{"formula": "VKF6", "sg": "R-3", "xc": "r²SCAN", "splitting of the top two valence bands [eV]": 0.11}
{"formula": "Ag3PaF8", "sg": "I4/mmm", "xc": "r²SCAN", "splitting of the top two valence bands [eV]": 0.00}
{"formula": "MgCePN", "sg": "R-3m", "xc": "r²SCAN", "splitting of the top two valence bands [eV]": 0.00}
{"formula": "Cu2BaCs2Cl6", "sg": "C2/m", "xc": "r2SCAN+rVV10", "splitting of the top two valence bands [eV]": 0.00}
{"formula": "CsMg4BiSb2", "sg": "P4/mmm", "xc": "r2SCAN+rVV10", "splitting of the top two valence bands [eV]": 0.01}
{"formula": "PbFCl-type PmOCl", "xc": "r²SCAN", "splitting of the top two valence bands [eV]": 0.00}
{"formula": "LaMg3Sb3", "sg": "R-3", "xc": "r2SCAN+rVV10", "splitting of the top two valence bands [eV]": 0.11}
{"formula": "Ga2HgSrCl8", "sg": "R-3", "xc": "r2SCAN+rVV10", "splitting of the top two valence bands [eV]": 1.89}